DFT results

PBEsol ΔSCF on r2SCAN+rVV10 geometries gives a C atom (in C6H17HfN2O; bonded to 3 H and N; 3.9 Å above the adsorbate-free surface's top heavy atom) of the adsorbed product of the step O-Hf(NEtMe)3* + H2O → O-Hf(NEtMe)2(OH)* + HNEtMe (earlier: Hf(NEtMe)4 binds at O-H and loses NEtMe as HNEtMe) on α-cristobalite SiO2 (101) with silanol number α_OH = 4.9 nm⁻² (single silanols) (surface coverage 0.61 nm⁻²) (remark: not checked against measurements; the product may have lower forms) a C 1s binding-energy shift relative to gas-phase Hf(NEtMe)4 (C bonded to 3 H and N), averaged over 4 atoms of this kind of -0.16 eV.

r2SCAN on HSE06 geometries gives osmium at the hafnium position (Os_{Hf}) in m-HfO2 (charge +1, spin 3/2, about C1 symmetry, nucleus: O with 1 Os at 1.94 Å and 2 Hf at 2.11 Å, 1.94 Å from the atom with the most spin) (remark: in a test radical the isotropic part was over 25% off the all-electron value) an isotropic part of the ¹⁷O hyperfine tensor of -6.04 MHz and an anisotropic ¹⁷O hyperfine coupling constant b (A∥ = a + 2b) of -3.94 MHz.